crystal & case & functional & remark & result \\
\hline
1st TS for Si-O cleavage with OH⁻(aq) as the etching species and the Si(OH)F2-OSiH3 cluster standing in for SiO2 & no further explicit waters, etchant at 1 mol/L, associative path; at this point: Si-O forms and H transfer & ωB97M-V/SMD//B3LYP-D4 & - & WBI(Si–O_leaving) 0.74; IAO partial charge of the central Si 2.02 e; q_IAO(leaving O) -1.02 e; Si-O Wiberg bond order (forming bond) 0.15 \\
bare Co(0001) facet & reaction Si2H6 → SiH3* + SiH3* (dissociative adsorption), 0.84 nm² supercell & r2SCAN+rVV10 & not checked against measurements & E_ads before reaction (negative = bound) -3.61 eV; E_rxn (product vs. separated reactants) -3.43 eV \\
protolysis ZnCl2 + (CH3)2NNH2 → Zn(CH3N(CH3)NH)Cl + HCl (gas phase) & - & collision-limit rate theory on PW6B95-D3(BJ)//ωB97X-D3(BJ) & the same calculation in ωB97M-V missed its lab check on rates; no saddle was found, and the real rate may be far lower & log10 of an upper bound on the high-pressure-limit rate coefficient in cm³ molecule⁻¹ s⁻¹ at 100 °C -24.1; log10 of an upper bound on the high-pressure-limit rate coefficient in cm³ molecule⁻¹ s⁻¹ at 200 °C -21.0; log10 of an upper bound on the high-pressure-limit rate coefficient in cm³ molecule⁻¹ s⁻¹ at 300 °C -19.0; log10 of an upper bound on the high-pressure-limit rate coefficient in cm³ molecule⁻¹ s⁻¹ at 400 °C -17.6 \\
an extra W atom in hydrogenated amorphous silicon carbide (SiC:H) with 42% H & Fermi level at mid-gap & PBEsol on r2SCAN geometries & not checked against measurements; the glass is a bond-switching model; no lower charge was tried & most stable charge state 0.00 e \\